Calculated properties

Calculations on Ga7As6Sb (I-4m2) with PBEsol yield an E_form of -0.3 eV atom⁻¹.
Calculations on WRuNi2 (I-4m2) with r2SCAN yield an E_form of 0.0 eV atom⁻¹.
Calculations on Cd3S2Se (Cmc21) with MS2 (remark: doubtful: it includes the strain energy of another functional's geometry) yield an E_form of -0.6 eV atom⁻¹.
With PBEsol, we obtain for Na3BiSb2Te6 (C2/m) (remark: doubtful: it relaxed to a cell whose proportions differ from the given one's by over 8%) an E_form of -0.5 eV atom⁻¹.
With PBEsol, we obtain for Zn4SnSSe4 (R3m) an E_form of -0.4 eV atom⁻¹.
Calculations on ordered Cs1.5Rb0.5AuP (Pm) with r2SCAN+SOC yield an E_form of -0.6 eV atom⁻¹.
With r2SCAN+SOC, we obtain for CaPdZnGa (R3m) an E_form of -0.6 eV atom⁻¹.
Calculations on NbCd2Ag (P4/mmm) with HSE06 yield an E_form of 0.0 eV atom⁻¹.
Calculations on Ga2STe2 (Imm2) with HSE06 yield an E_form of -0.5 eV atom⁻¹.
With vdW-DF3-opt1, we obtain for ordered MgBiS2Br0.5Cl0.5 (Cm) an E_form of -1.2 eV atom⁻¹.
Calculations on ScNi2P2 (P-3m1) with HSE06 (remark: doubtful: it includes the strain energy of another functional's geometry) yield an E_form of -0.9 eV atom⁻¹.
Calculations on LiAgTe (F-43m) with r2SCAN yield an E_form of -0.6 eV atom⁻¹.
Calculations on Rb3Bi3Te2SSe3 (Cm) with HSE06 yield an E_form of -0.8 eV atom⁻¹.
With PET-MAD-S 1.6 (machine-learned potential), we obtain for ordered Li0.5Na0.5AlS2 (I-4) an E_form of -1.5 eV atom⁻¹.
Calculations on Ti2Nb3CN4 (P-6m2) with PET-OMat-S (machine-learned potential) yield an E_form of -1.0 eV atom⁻¹.
Calculations on LuHfZr2N (P4/mmm) with MS2 (remark: doubtful: it includes the strain energy of another functional's geometry) yield an E_form of -0.7 eV atom⁻¹.
Calculations on ZrHf2SSe5 (P3m1) with PBEsol (remark: doubtful: it includes the strain energy of another functional's geometry) yield an E_form of -1.4 eV atom⁻¹.
With r2SCAN+rVV10, we obtain for InSnS3 (P-31m) an E_form of -0.6 eV atom⁻¹.
Calculations on Ag3NbS3Se (R3m) with r2SCAN+SOC yield an E_form of -0.6 eV atom⁻¹.
With PBEsol, we obtain for WAu3 (P4/nmm) an E_form of 0.2 eV atom⁻¹.
With OFR2, we obtain for TaNbCuNi (P4mm) an E_form of 0.0 eV atom⁻¹.
Calculations on Mn2OSe (I-42d) with r2SCAN (remark: not the ground state) yield an E_form of -1.3 eV atom⁻¹.
With LDA, we obtain for SrCa3S4 (P4/mmm) an E_form of -2.3 eV atom⁻¹.
Calculations on Sc3Zn (I4/mmm) with HSE06 (remark: doubtful: it relaxed to a cell whose proportions differ from the given one's by over 8%) yield an E_form of -0.1 eV atom⁻¹.
With r2SCAN, we obtain for NaTl3Br4 (Cmmm) an E_form of -1.3 eV atom⁻¹.
Calculations on Ca6Si2SO (C2/m) with MACE-MPA-0 (machine-learned potential) yield an E_form of -1.2 eV atom⁻¹.
With MS1, we obtain for InAlPBi (Pmc21) an E_form of -0.1 eV atom⁻¹.
With r2SCAN, we obtain for MoNiGa (Imma) an E_form of -0.2 eV atom⁻¹.
With RPA@r2SCAN, we obtain for LiHgBiF6 (P3) (remark: doubtful: it includes the strain energy of another functional's geometry) an E_form of -2.3 eV atom⁻¹.
Calculations on CaCuZn2 (R3m) with HSE06 yield an E_form of -0.2 eV atom⁻¹.
With r2SCAN+D3(BJ), we obtain for CdMgS2 (Pmn21) an E_form of -1.3 eV atom⁻¹.
With r2SCAN, we obtain for Al2Ga3P3Se3 (Pm) an E_form of -0.7 eV atom⁻¹.